{"compound": "OOH on CO-precovered Rh(111) (9.9 CO/nm²)", "system": "1.01 nm² cell", "method": "rev-vdW-DF2", "remark": "this method missed its lab check on clean surfaces; an adsorbed state may be short-lived", "ΔE_form (ref. H2O(g) and H2(g)) [eV]": 3.48}
{"compound": "CH2C(O)CHC(CH)O(ads) on Ir(100)", "method": "rev-vdW-DF2", "remark": "this method missed its lab check", "ΔEf (vs. CH4(g), H2O(g), H2(g)) [eV]": 4.39}